According to r2SCAN meta-GGA, GaAl₂As₃ (Imm2) has an average volume per atom of 23 Å^3/atom.
According to DFT (PBE), LiHNb₂O₆ (R3) (under 6 GPa) (remark: doubtful) has a CBM effective mass of 1.53 mₑ.
At the GW (G0W0@PBE) level, AlGa₂As₃ (P3m1) ((0001) plane strained biaxially by +1.6%) shows a computed band gap of 0.9 eV.
According to DFT (PBEsol), YAlO3 (R3m) has a CBM effective mass of 0.41 mₑ.
According to PBE+D3(BJ), MoSSe (P6̄m2) has a crystallographic density Dx of 6.224 g cm⁻³, a nearest-neighbor distance averaged over all atoms of 2.463 Å, a length of lattice vector a of 3.209 Å, a lattice constant c of 12.38 Å and an average Mo-site bond length (6 nearest neighbors) of 2.463 Å.
According to r2SCAN meta-GGA, ordered Hf₀.₅Ti₀.₅S₂ (I4̄m2) ((100) plane strained biaxially by +1.5%) (remark: doubtful: the gap is so narrow that the bands may be crossed or inverted) has a computed minimum direct band gap of 0.617 eV.
At the DFT (PBE) level, fluorite-type Ga₂Pt shows a B0 of 108 GPa.
At the SCAN level, ordered Hf₀.₅Zr₀.₂₅Ti₀.₂₅O₂ (Pmm2) (under 4.5 GPa) (remark: doubtful) shows a CBM effective mass of 2.86 mₑ.
According to PBE+D3(BJ), ordered AlSe₀.₇₅S₀.₂₅ (P3m1) (cell parameters taken from Ga₄Se₃S) (remark: without LO-TO splitting) has a highest-frequency Γ mode without LO–TO splitting of 465 cm^-1.
At the DFT (PBEsol) level, Fe₂CsSiAs (I4mm) ((001) plane strained biaxially by +1.5%) shows a total magnetic moment per atom of 0.5 Bohr magnetons per atom.
According to DFT (PBE), In₂NAs (R3m) ((0001) plane strained biaxially by +0.8%) has a computed band gap of 0.0 eV.
According to MACE-MPA-0 (machine-learned potential), Ce2O2Te (I4/mmm) has a formation energy per atom of -2.9 eV atom⁻¹.
At the HSE06@PBE level, a sheet of Sb2SeTe2 (+3% uniaxial strain along a shortest lattice vector, other dimensions held) shows a computed band gap of 0.8 eV.
At the r2SCAN+D3(BJ) level, Sn₂ZrS₆ (C2/m) ((001) plane strained biaxially by -2.25%) shows a computed minimum direct band gap of 1.625 eV.
According to r2SCAN meta-GGA, Cu4Mg4AsP3 (P-43m) has a hole effective mass (harmonic mean over directions) of 0.246 mₑ.
According to DFT (PBE), In2PtBi2 (C2/c) has a computed band gap of 0.0 eV.